Task: estimate the GGA-PBE result for La3Mg (space group Fm-3m, #225).
Answer: magnetic moment per atom 0.0 μ_B/atom

Q: What does r2SCAN+U+rVV10 give for Li7V2O2Cl9 (space group Immm, #71)?
A: The magnetic moment per atom is 0.0 μ_B/atom.

Q: What does r²SCAN give for Sr3N2Te (space group P2_1/m, #11)?
A: The magnetic moment per atom is 0.0 μ_B/atom.

Task: estimate the GGA-PBE result for wurtzite barium monoxide.
Answer: magnetic moment per atom 0.0 μ_B/atom

Task: estimate the r²SCAN result for MnFe3VO8 (space group Cm, #8).
Answer: magnetic moment per atom 0.0 μ_B/atom

Q: What does r2SCAN+U give for NiCrO(PO4) (space group C2/c, #15) (remark: the magnetic order is undecided)?
A: The magnetic moment per atom is 0.1 μ_B/atom.

Q: What does HSE06+D3 give for thallium indium diselenide (space group I4/mcm, #140)?
A: The magnetic moment per atom is 0.0 μ_B/atom.

Q: What does r²SCAN give for Na3Fe2S4 (space group P-1, #2)?
A: The magnetic moment per atom is 0.0 μ_B/atom.

Q: What does r2SCAN+rVV10 give for AgBe3S4 (space group R3m, #160) (remark: the magnetic order is undecided)?
A: The magnetic moment per atom is 0.0 μ_B/atom.

Q: What does r²SCAN give for Ag4VO4Cl (space group P4/nmm, #129)?
A: The magnetic moment per atom is 0.0 μ_B/atom.

Q: What does GGA-PBE give for Ta3Nb2B6 (space group Amm2, #38)?
A: The magnetic moment per atom is 0.0 μ_B/atom.

Task: estimate the HSE06 result for LiSr2AlO4 (space group I-4, #82).
Answer: magnetic moment per atom 0.0 μ_B/atom

Q: What does r²SCAN give for Co3PtN (space group Pm-3m, #221)?
A: The magnetic moment per atom is 1.1 μ_B/atom.

Q: What does r²SCAN give for nickel orthoborate (space group Pnnm, #58)?
A: The magnetic moment per atom is 0.0 μ_B/atom.

Task: estimate the r2SCAN+rVV10 result for K2CuTaS4 (space group C2, #5).
Answer: magnetic moment per atom 0.0 μ_B/atom

Task: estimate the r²SCAN result for Sr2Pd2In (space group C2/c, #15).
Answer: magnetic moment per atom 0.0 μ_B/atom

Q: What does r2SCAN+U+rVV10 give for CoB2O3F2 (space group R32)?
A: The magnetic moment per atom is 0.0 μ_B/atom.

Task: estimate the r²SCAN result for RuIrF6 (space group R-3, #148).
Answer: magnetic moment per atom 0.1 μ_B/atom

Task: estimate the r²SCAN result for silver iodate (space group P2_1/c, #14).
Answer: magnetic moment per atom 0.0 μ_B/atom

Q: What does r²SCAN give for SrY4Ge3 (space group P-6c2, #188)?
A: The magnetic moment per atom is 0.0 μ_B/atom.

Q: What does r2SCAN+U give for NaCrO(SO4) (space group C2/c, #15)?
A: The magnetic moment per atom is 0.0 μ_B/atom.

Q: What does r²SCAN give for LuRh3Ge2 (space group P6/mmm, #191)?
A: The magnetic moment per atom is 0.0 μ_B/atom.

Q: What does r²SCAN give for K2LaNbO5 (space group P4/nmm)?
A: The magnetic moment per atom is 0.0 μ_B/atom.

Task: estimate the r²SCAN result for MgP2H4 (space group P-4m2).
Answer: magnetic moment per atom 0.0 μ_B/atom